{"compound": "a-HfO2 surface, F surface density 6.7 nm⁻²", "system": "reaction HfCl2* + F* + SiCl4(g) → HfCl3* + SiFCl3(g) at a top Hf atom (originally bonded to 5 F and 1 O), 1.19 nm² cell", "method": "RPBE//r²SCAN+rVV10", "remark": "not checked against measurements; a state may be metastable; one patch of a glass that a learned potential made; the surface is metastable, as it has a lower form", "reaction energy of the ligand's uptake [eV]": -0.09}
{"compound": "α-AlF3(11-20)", "system": "reaction Al* + F* + HNMe2(g) → Al(NMe2)* + HF(g) at a top Al atom (originally bonded to 5 F), 1.39 nm² cell", "method": "rev-vdW-DF2//r²SCAN+rVV10", "remark": "not checked against measurements", "reaction energy of the ligand's uptake [eV]": 0.62}
{"compound": "pristine amorphous Al2O3 surface", "system": "reaction Al(HCOO)2* + HCOOH(g) → Al(HCOO)3* + H* (on O) at a top Al atom (originally bonded to 3 O), 1.11 nm² cell", "method": "ωB97M-V//r²SCAN+rVV10", "remark": "not checked against measurements; one patch of a glass that a learned potential made", "reaction energy of the ligand's uptake [eV]": -1.56}
{"compound": "HfF4(100) with a single HfF4 unit added", "system": "reaction HfCl3* + F* + HCl(g) → HfCl4* + HF(g) at the added Hf atom (originally bonded to 6 F), 1.52 nm² cell", "method": "r²SCAN+rVV10", "remark": "not checked against measurements; a state may be metastable", "reaction energy of the ligand's uptake [eV]": 0.42}
{"compound": "β-ZrF4(100) surface", "system": "reaction Zr* + F* + Al(CH3)3(g) → Zr(CH3)* + AlF(CH3)2(g) at a top Zr atom (originally bonded to 6 F), 1.54 nm² cell", "method": "RPBE//r²SCAN+rVV10", "remark": "not checked against measurements", "reaction energy of the ligand's uptake [eV]": 0.44}